Q: What does r²SCAN+rVV10 give for perovskite KTaO$_{3}$:Nb (4 Nb_Ta per 8 f.u.) (one SQS supercell, lattice and ions fully relaxed) (remark: not checked against measurements)?
A: The energy measured from the phase-separated perovskites 0.5 KTaO$_{3}$ + 0.5 KNbO$_{3}$ is 8.7 meV per formula unit.